Sr2Ga3 (Fdd2), (100)-oriented surface, 7.8 Å film by DFT (PBEsol) -> N(E) within ~0.2 eV of EF 0.635 states/eV per atom
NbFe4B2, (100) film, about 8 Å thick (on the ordered crystal's own axes), with Ru for the outermost Fe by DFT (r2SCAN) (remark: doubtful: the cells may be in different spin or electronic states, so their differences needn't come from the stated change) -> N(E) within ~0.2 eV of EF 0.935 states/eV per atom
Mg8Pt2Bi3 (Cmmm), (110)-oriented surface, 15.3 Å film by DFT (PBEsol) -> N(E) within ~0.2 eV of EF 0.371 states/eV per atom
Mo2ReSSe5 (Cm) by r²SCAN+D3(BJ) -> N(E) within ~0.2 eV of EF 0.510 states/eV per atom
CoCu2Al3 (P3m1), (11-20)-oriented surface, 5.4 Å film by DFT (PBEsol) -> N(E) within ~0.2 eV of EF 0.643 states/eV per atom, spin polarisation of the electronic states near the Fermi level -28.77 %, maximum spin magnetic moment on a single atom 1.088 μ_B
Y3RhNi (P21/m), (010) surface, 3.9 Å film by r²SCAN+rVV10 -> N(E) within ~0.2 eV of EF 0.669 states/eV per atom
YNbAsO (P4/nmm), (100)-oriented surface, 9.8 Å film by DFT-LDA -> N(E) within ~0.2 eV of EF 0.464 states/eV per atom
Zn2ZrGe2 (Cmcm), (001)-oriented surface, 3.8 Å film by hybrid DFT (HSE06) (remark: doubtful) -> N(E) within ~0.2 eV of EF 0.367 states/eV per atom
Y3Si (Pnma), (010)-oriented surface, 4.5 Å film by hybrid DFT (HSE06) -> N(E) within ~0.2 eV of EF 1.030 states/eV per atom
V2CrS6 (C2/m) by HSE06+D3(BJ) -> N(E) within ~0.2 eV of EF 0.188 states/eV per atom, spin polarisation of the electronic states near the Fermi level 57.19 %, maximum spin magnetic moment on a single atom 2.776 μ_B
Sc3Ir2Cu (Cmmm) by DFT (PBEsol) -> N(E) within ~0.2 eV of EF 0.528 states/eV per atom, GH 61.59 GPa, E_VRH 162.4 GPa, Voigt-Reuss-Hill Poisson ratio ν_VRH 0.318, longitudinal wave velocity of the polycrystalline aggregate 4.837 km s⁻¹, vt (polycrystal) 2.497 km s⁻¹
TiTaMoAl (P4mm), (110)-oriented surface, 4.6 Å film by DFT (PBEsol) -> N(E) within ~0.2 eV of EF 1.200 states/eV per atom
CuAu2Te4 (C2/m), (110)-oriented surface, 7.9 Å film by DFT (PBEsol) -> N(E) within ~0.2 eV of EF 0.388 states/eV per atom
Mn2FePdNi2 (P4mm), (110)-oriented surface, 5.8 Å film by DFT (PBEsol) -> N(E) within ~0.2 eV of EF 0.835 states/eV per atom, spin polarisation of the electronic states near the Fermi level -32.50 %, maximum spin magnetic moment on a single atom 3.930 μ_B
Si5C3 (P3m1), (11-20)-oriented surface, 7.9 Å film by DFT-LDA -> N(E) within ~0.2 eV of EF 0.222 states/eV per atom
Zr2TiAu (P4/mmm) by DFT (r2SCAN) -> N(E) within ~0.2 eV of EF 0.840 states/eV per atom, mean Fermi speed 2.578 10⁵ m/s
V8Ru (I4/mmm), (110)-oriented surface, 18.8 Å film by DFT (PBEsol) -> N(E) within ~0.2 eV of EF 1.241 states/eV per atom
Hf6AgSb2, (10-10) film, about 13 Å thick (on the ordered crystal's own axes), with Sc for the outermost Hf by hybrid DFT (HSE06) -> N(E) within ~0.2 eV of EF 0.550 states/eV per atom
ZrTiCu, (110) film, about 9 Å thick, with Ag for the outermost Cu by DFT (PBEsol) -> N(E) within ~0.2 eV of EF 1.069 states/eV per atom, spin polarisation of the electronic states near the Fermi level 1.95 %, maximum spin magnetic moment on a single atom 0.649 μ_B
ZrAsS (Immm), (100)-oriented surface, 7.2 Å film by DFT (PBEsol) -> N(E) within ~0.2 eV of EF 0.245 states/eV per atom
Hf4CN3 (P4/mmm) by HSE12s -> N(E) within ~0.2 eV of EF 0.227 states/eV per atom
Pt3Ga (I4/mcm) by rev-vdW-DF2 -> N(E) within ~0.2 eV of EF 0.540 states/eV per atom
Sc3PdNi2 (P4/mmm), (110)-oriented surface, 9.0 Å film by SCAN+rVV10 -> N(E) within ~0.2 eV of EF 0.606 states/eV per atom
MgZrSn (P4/nmm) by hybrid DFT (HSE06) -> N(E) within ~0.2 eV of EF 0.372 states/eV per atom
ScZrBi (P4/nmm), (100)-oriented surface, 10.6 Å film by DFT-LDA -> N(E) within ~0.2 eV of EF 1.185 states/eV per atom
CaHg, (110)-oriented film, about 10 Å thick, with Zn for the outermost Hg by PBEsol+D3 -> N(E) within ~0.2 eV of EF 0.793 states/eV per atom
TiMo2NbC4 (C2/m), (010) surface, 4.6 Å film by DFT (r2SCAN) -> N(E) within ~0.2 eV of EF 0.459 states/eV per atom
LaRhNiSnSb (P4/nmm), (100) surface, 8.8 Å film by hybrid DFT (HSE06) (remark: doubtful) -> N(E) within ~0.2 eV of EF 0.325 states/eV per atom
HfTaNb (I4mm), (100)-oriented surface, 6.7 Å film by DFT (r2SCAN) -> N(E) within ~0.2 eV of EF 1.233 states/eV per atom
V3W (Cmcm), (001)-oriented surface, 8.5 Å film by v2-sregTM (remark: doubtful) -> N(E) within ~0.2 eV of EF 1.336 states/eV per atom
IrCo8 (I4/mmm) by DFT (PBEsol) -> N(E) within ~0.2 eV of EF 1.281 states/eV per atom, spin polarisation of the electronic states near the Fermi level -46.95 %, GH 121.2 GPa, E_VRH 311.1 GPa, elastic stiffness constant C11 435.2 GPa, elastic stiffness constant C12 91.68 GPa
Ir3Si (I4/mcm), (101) surface, 10.9 Å film by mBEEF -> N(E) within ~0.2 eV of EF 0.749 states/eV per atom